Calculated properties

Within DFT-PBEsol, Mo<sub>6</sub>BC<sub>3</sub> [Amm2] is found to have a D(E) averaged from about 0.2 eV below to about 0.2 eV above E<sub>F</sub> of 0.563 states/eV per atom.
CsCeO<sub>2</sub> [P4/mmm] (-1% uniaxial strain along [001]) was studied in DFT (LDA) (remark: doubtful), where its D(E) averaged from about 0.2 eV below to about 0.2 eV above E<sub>F</sub> equals 1.215 states/eV per atom and its spin polarisation in the vicinity of the Fermi level equals 55.99 %.
Within DFT-r2SCAN, InAlNSb [Cm] (remark: doubtful) is found to have a D(E) averaged from about 0.2 eV below to about 0.2 eV above E<sub>F</sub> of 0.208 states/eV per atom.
HfTi<sub>3</sub>CN<sub>3</sub> [Amm2] (on the lattice of HfZr3CN3) was studied in DFT-PBEsol, where its D(E) averaged from about 0.2 eV below to about 0.2 eV above E<sub>F</sub> equals 0.438 states/eV per atom.